First-principles data

Formula & Symmetry & System & Functional & Magnetic moment per atom [Bohr magnetons per atom] \\
\hline
FeCoNi & C2/m & (100) facet, thickness t = 5.9 Å & r²SCAN & 1.69 \\
CuSnO2 & - & nanosheet & PBE+D3 & 0.19 \\